DFT results

- tetragonal LaAg$_2$Al$_2$ (I4/mmm, No. 139): PET-OMat-S (machine-learned potential) Hill shear modulus 26.10 GPa, Hill-averaged Young's modulus 70.10 GPa, single-crystal elastic constant C11 109.2 GPa, single-crystal elastic constant C12 49.20 GPa, single-crystal elastic constant C13 64.54 GPa, single-crystal elastic constant C33 93.34 GPa
- trigonal Fe$_3$Ni$_3$C$_2$ (P321, No. 150), 1:1 superlattice: r2SCAN-L near-Fermi-level density of states (DOS, window half-width ≈ 0.4 eV) 0.814 states/eV per atom, near-E$_F$ spin polarization -32.15 %, maximum site-projected spin moment 2.002 μB
- rhombohedral InBiSe$_2$ (R$\bar{3}$m, No. 166): PET-OMAD-S+D3(BJ) (machine-learned potential) cell volume per atom 26.0 Å^3/atom
- trigonal V$_2$Cr$_2$GaSnC$_2$ (P$\bar{3}$m1, No. 164), 2:2 superlattice: r2SCAN meta-GGA calculated E$_g$ 0.00 eV
- tetragonal La$_4$MgAgPb$_2$ (P4/mmm, No. 123), 1:1 superlattice: r2SCAN meta-GGA cell volume per atom 30.8 Å^3/atom
- monoclinic ordered Mo$_{0.5}$W$_{0.5}$Fe$_3$ (C2/m, No. 12), 2:2 superlattice: PBEsol+DMFT largest local d moment surviving at long times in the paramagnet 2.093 μB, maximum equal-time d-shell moment 2.514 μB
- BaLaCuS3 (P21/m): PET-MAD-S 1.6 (machine-learned potential) bulk modulus B$_0$ 50 GPa
- orthorhombic ZrIr$_2$Sn (Cmcm, No. 63): r2SCAN meta-GGA calculated E$_g$ 0.00 eV
- orthorhombic WAs (Pnma, No. 62): DFT-LDA calculated E$_g$ 0.00 eV
- monoclinic CaLaCu$_2$Si$_2$Ge$_2$ (Cm, No. 8), 2:2 superlattice: DFT (PBEsol) near-Fermi-level density of states (DOS, window half-width ≈ 0.4 eV) 0.323 states/eV per atom
- monoclinic Ba$_2$Mg$_2$BiSbH$_2$ (P2$_1$/m, No. 11), 2:2 superlattice: DFT (PBEsol) calculated E$_g$ 0.57 eV
- cubic Gd$_3$InO (Pm$\bar{3}$m, No. 221): DFT (PBEsol) cell volume per atom 21.8 Å^3/atom
- tetragonal SrCaMg$_4$In$_2$O$_2$ (P4/mmm, No. 123), 2:2 superlattice: OFR2 near-Fermi-level density of states (DOS, window half-width ≈ 0.4 eV) 0.329 states/eV per atom
- hexagonal Ba$_2$Sr$_2$Pt$_2$AuZn (P$\bar{6}$m2, No. 187), 2:2 superlattice: r2SCAN+SOC near-Fermi-level density of states (DOS, window half-width ≈ 0.4 eV) 0.636 states/eV per atom
- Pd3S (Cmcm): DFT (PBEsol) near-Fermi-level density of states (DOS, window half-width ≈ 0.4 eV) 0.544 states/eV per atom
- trigonal BaCaHg$_2$Ge$_2$ (P$\bar{3}$m1, No. 164), 1:1 superlattice: MS2 calculated E$_g$ 0.00 eV